Calculated properties

| formula | symmetry | functional | bulk modulus [GPa] | measured |
|---|---|---|---|---|
| Cd4CeSr4LiP7 | No. 160 | r2SCAN | 58 | - |
| magnesium bismuthate | No. 60 | r2SCAN | 137 | - |
| HfYONS | No. 156 | r2SCAN | 152 | - |
| W2IrB2 | Pnnm | r2SCAN | 354 | - |
| intermetallic MgZrOsSn | No. 216 | r2SCAN | 151 | - |
| barium hafnium titanium oxide (Ba8Hf7TiO24) | No. 221 | r2SCAN | 172 | - |
| yttrium tin telluride (Y5Sn2Te5) | No. 139 | PBEsol | 58 | - |
| BeAl9BO16 | R3m | r2SCAN | 204 | - |
| Co2P | P-6 | r2SCAN | 223 | - |
| Ba2LaAgHf4O12 | Pm | r2SCAN | 168 | - |
| Sc2SbSe | No. 59 | r2SCAN | 75 | - |
| iron cobalt aluminum silicide (FeCoAlSi) | No. 216 | PBEsol | 233 | - |
| RhSbSe | No. 198 | r2SCAN | 123 | - |
| calcium scandium oxide (CaSc2O3) | No. 71 | r2SCAN | 164 | - |
| B1 cadmium sulphide | - | r2SCAN | 82 | CdS (P63mc): bulk modulus 62 GPa |
| Sc2CuN | I4mm | r2SCAN | 134 | - |
| In7Se2S7 | No. 164 | r²SCAN+rVV10 | 33 | - |
| Rb4Ga4Ge19 | P-43n | r2SCAN | 57 | - |
| intermetallic HgCdZn | No. 107 | r²SCAN+rVV10 | 62 | - |
| gallium borate | No. 63 | r2SCAN | 186 | - |
| tantalum arsenide (Ta2As) | No. 129 | r²SCAN+rVV10 | 141 | - |
| Ni5Co5TiZr4Sc5As10 | No. 160 | r2SCAN | 144 | - |
| yttrium manganese oxide (Y2MnO5) | No. 12 | PBEsol | 150 | - |
| intermetallic BaRh3Ga2 | No. 191 | r2SCAN | 126 | - |
| Cu3Ag3SrBa2Si3Te12 | No. 1 | r2SCAN | 37 | - |
| RbSn16Si3Sb3 | R3m | r2SCAN | 35 | - |
| selenium dioxide | No. 176 | r²SCAN+rVV10 | 21 | - |
| NaCuAl2Te4 | Pc | r²SCAN+rVV10 | 42 | - |
| niobium vanadium oxide (Nb3V3O8) | No. 31 | r²SCAN+U | 170 | - |
| copper nickel oxide (CuNi3O4) | No. 140 | r²SCAN+U+rVV10 | 209 | - |
| Ga2ZnSiSb4 | No. 82 | r²SCAN+rVV10 | 58 | - |
| Cu3GeO4 | R3m | r2SCAN | 102 | - |